DFT results

[PBEsol ΔSCF on r²SCAN geometries] 4H-carborundum, P-F pair (PSi–FC), 4H polytype, charge 0, on the Si site with 4 C at 1.89 to 1.90 Å and the C site with 4 Si at 1.89 Å, atom: F with 2 Si at 1.62 to 1.95 Å, part of the defect (remark: such values missed their lab check, which had only other elements): F 1s core-level shift with respect to F_C in the +1 charge state = -1.15 eV
[HSE06 ΔSCF on r²SCAN+rVV10 geometries] Al2O3(0001) (α phase, clean surface), F atom (in C2F3O2; bonded to C, and to Al of the surface) of reacted CF3COOH (split into C2F3O2 (on Al) and H (on O)), coverage 0.73 per nm² (remark: not checked against measurements; other products may be lower): F 1s core-level shift (CLS) from the line of F bound to C in gas-phase CF3COOH = -0.95 eV